formula, space group, system, measured, theory, remark, result
ZrHfO4, "Pban, no. 50", -, -, DFT-PBE, -, largest Zr–ligand distance in the first coordination shell 2.078 Å
costibite CoSbS, -, -1% isotropic strain within the (100) plane, -, optB88-vdW, -, E_strain 2.607 meV/atom; mean in-plane normal stress in the tension-positive convention -2.408 GPa
MoNbS4, "P-6m2, no. 187", -, -, PBE+D3(BJ), -, electronic density of states at the Fermi level N(EF) 0.429 states/eV per atom
Ag, C2/m, +1.2% biaxial strain in the (001) plane, -, DFT-PBE, -, D(E) averaged from about 0.2 eV below to about 0.2 eV above EF 0.275 states/eV per atom; average vF 13.88 10⁵ m/s; E_strain 1.093 meV/atom; mean in-plane normal stress in the tension-positive convention 0.774 GPa
HfNbTi2O8, Pmmm, +2% biaxial strain in the (001) plane, -, DFT-r2SCAN, -, D(E) averaged from about 0.4 eV below to about 0.4 eV above EF 0.429 states/eV per atom; E_strain 14.98 meV/atom; mean in-plane normal stress in the tension-positive convention 10.53 GPa
Mo2SeTe3, "Imm2, no. 44", "+2% (010) biaxial strain, out-of-plane dimension fixed", -, DFT (LDA), -, E_strain 10.46 meV/atom; mean in-plane normal stress in the tension-positive convention 3.422 GPa
Zr3N, "R-3c, no. 167", -, -, MACE-MPA-0 (machine-learned potential), -, VRH shear modulus G 55.62 GPa; Hill-averaged Young's modulus 146.7 GPa; elastic stiffness c11 205.0 GPa; elastic stiffness c12 102.5 GPa; elastic stiffness c13 91.75 GPa; elastic stiffness c33 231.3 GPa
Ni3Pd3FeMn, "P2/m, no. 10", -, -, DFT-PBEsol, -, magnetization M 1.2 μB per atom
Cd2SSe, "P3m1, no. 156", -, -, DFT-PBE, without LO-TO splitting, highest-frequency Γ mode without LO–TO splitting 245 1/cm
CHf3O8, "R3m, no. 160", -, -, HSEsol, -, calculated VBM–CBM gap 5.1 eV
Cd5SeTe4, "Imm2, no. 44", -, -, PET-OMat-S (machine-learned potential), -, VRH shear modulus G 13.80 GPa; Hill-averaged Young's modulus 36.69 GPa; ν_VRH 0.329; longitudinal sound speed in the polycrystalline material 3.148 km/s; polycrystalline transverse sound velocity 1.589 km/s; Debye temperature (elastic) 162.2 K
Sn2V, "P6_422, no. 181", under uniaxial strain of +3.6% in the [0001] direction, -, r2SCAN+rVV10, -, magnetization M 0.3 μB per atom
Ta2O5, "C2/m, no. 12", +2% isotropic strain within the (100) plane, -, PET-OMat-S (machine-learned potential), -, E_strain 6.284 meV/atom; mean in-plane normal stress in the tension-positive convention 2.609 GPa
Se, "P3_121, no. 152", +2% isotropic strain within the (0001) plane, -, vdW-DF2, -, E_strain 1.676 meV/atom; mean in-plane normal stress in the tension-positive convention 0.413 GPa
RePb2InO6, "Fm-3m, no. 225", -, -, DFT-PBEsol, doubtful, maximum spin magnetic moment on a single atom 1.433 μ_B
TiC, "P6_3/mmc, no. 194", -, "TiC (cubic face-centered, Fm-3m): formation enthalpy -43.9 kcal/mol", DFT (LDA), doubtful: it includes the strain energy of another functional's geometry, E_form -0.6 eV/atom
ReMoTe4, "P-6m2, no. 187", -, -, PBE+D3(BJ), -, a-axis length 3.524 Å; lattice parameter c 13.38 Å; theoretical density 9.145 g/cm³; average nearest-neighbour interatomic distance 2.700 Å; smallest first-neighbour distance of rhenium 2.683 Å; largest Re–ligand distance in the first coordination shell 2.683 Å
InRbTe2, "I4/mcm, no. 140", -, -, HSE06@PBE, -, calculated minimum direct band gap 2.151 eV
PtSeTe, "P3m1, no. 156", P = 2 GPa, -, PBE+D3(BJ), -, volume 21 Å^3/atom
GaCuS2, "P6_3/mmc, no. 194", -, GaCuS2 (I-42d): electron mass 0.13 m_e (phase-shift-difference), MS2, -, me* 0.30 mₑ
1T-SnSe2, P-3m1, -, "a = 3.811 Å (CdI2 type (C6)), density 6.01 g/cm³ (trigonal)", PBE+D3(BJ), -, a-axis length 3.835 Å; lattice parameter c 5.999 Å; theoretical density 6.012 g/cm³; average nearest-neighbour interatomic distance 2.727 Å; smallest first-neighbour distance of selenium 2.727 Å; largest Se–ligand distance in the first coordination shell 2.727 Å
GeIn3SbSe7, "P3m1, no. 156", -0.75% isotropic strain within the (0001) plane, -, rVV10, -, (0001) out-of-plane strain 0.848 %
Ga2InBAs4, "P3m1, no. 156", -, -, PET-OMat-S (machine-learned potential), -, E_form 0.0 eV/atom
Ti2ZrHfS8, "Amm2, no. 38", -, -, MACE-MPA-0 (machine-learned potential), -, volume 19 Å^3/atom